Simulation summary

WMo3SSe7, sheet, +2% biaxial strain in its plane by r2SCAN → orientationally averaged effective hole mass (harmonic average) 2.224 m_e, strain energy 10.94 meV atom⁻¹, average in-plane stress σ_2D (+ tensile, − compressive) 2.796 N/m
BaSrZr2Te6 in P-6m2 by PBE → crystal density 5.677 g/cm^3, mean NN distance 3.096 Å, lattice parameter along the a axis 7.751 Å, c-axis lattice parameter 6.595 Å, average of the 2 shortest interatomic distances from the Te site 2.901 Å